Co2GaGe2 (space group P-3m1), (0001) surface, 18.9 Å film by r²SCAN -> electronic density of states near the Fermi level (within about 0.2 eV) 0.375 states/eV per atom
AgSnMnTe3 (100) (space group P21/m), 15.1 Å film by r²SCAN -> electronic density of states near the Fermi level (within about 0.2 eV) 0.294 states/eV per atom, spin polarization P close to the Fermi level 84.54 %, largest single-site spin moment (m_max) 4.071 μ_B
Sc3PdO (110) (space group Cmcm), 6.4 Å film by HSE06 -> electronic density of states near the Fermi level (within about 0.2 eV) 0.581 states/eV per atom
Hf3RhCo2Al3 (10-10) (space group P-62m), 11.9 Å film by PBEsol -> electronic density of states near the Fermi level (within about 0.2 eV) 0.743 states/eV per atom
TaSe2 (space group P-6m2), sheet, 2 layers by rVV10 -> electronic density of states near the Fermi level (within about 0.2 eV) 0.849 states/eV per atom
YRhGa (space group Pnma), (010) surface, 8.5 Å film by r²SCAN -> electronic density of states near the Fermi level (within about 0.2 eV) 0.672 states/eV per atom
Sr4Ag (010) (space group Fdd2), 11.3 Å film by LDA -> electronic density of states near the Fermi level (within about 0.2 eV) 0.926 states/eV per atom
dihafnium silicide (Hf2Si) (space group I4/mcm) by HSE06 -> electronic density of states near the Fermi level (within about 0.2 eV) 0.265 states/eV per atom